Computed values

Q: What does ωB97M-V//ωB97X-D3(BJ) give for the gas-phase dissociative ionization e⁻ + AlH(NEt2) → Al(NEt2)⁺ + H + 2 e⁻ (remark: not checked against measurements)?
A: The 0 K thermochemical limit for the reaction is 9.29 eV.

Q: What does r²SCAN+rVV10 give for a polar o-phase (Pca21) ZrO2 (101) film with 8 layers of metal ions and vacuum on both sides (polar along c, each face carrying 2 × 2 F in place of 2 O per 37 Å²) (remark: not checked against measurements; it may have no barrier to the lower form; only metastable)?
A: The average bond length in cation layer 1 from the positive polar surface is 2.086 angstrom, the average bond length in cation layer 2 from the positive polar surface is 2.148 angstrom, the average bond length in cation layer 3 from the positive polar surface is 2.139 angstrom, the average bond length in cation layer 4 from the positive polar surface is 2.131 angstrom, the average bond length in cation layer 5 from the positive polar surface is 2.140 angstrom and the average bond length in cation layer 6 from the positive polar surface is 2.122 angstrom.

Task: estimate the RPBE ΔSCF on r²SCAN+rVV10 geometries result for a surface Si atom (bonded to 4 Ni and Si, and to S of the adsorbate; level with the adsorbate-free surface's top heavy atom) beside intact adsorbed SOCl2 on bare NiSi (010) substrate (Pnma axes, b < a, c) (0.89 nm⁻² coverage) (remark: its lab check passed, but had no case like this; the thin slab distorts; the surface is metastable, as it has a lower form; at best metastable, as a reacted form is lower).
Answer: Si 2p3/2 binding energy (referenced to the Fermi level, calibrated to one measured line) 99.69 eV and binding energy offset of the silicon 2p3/2 photoemission peak from the substrate's own peak 0.01 eV

Q: What does DD-PBE0 give for an interstitial O2 molecule in amorphous In-Ga-Zn oxide (In:Ga:Zn = 3:2:1) (in the configuration beside a void that for defect charge 0 is triplet-state O2, one oxygen atom having a 2.36 Å bond to zinc and the other no bond to a metal) (remark: a learned potential made the glass; not checked against measurements, and a related check on crystals missed; one site in one model)?
A: The correlation energy U is 0.08 eV.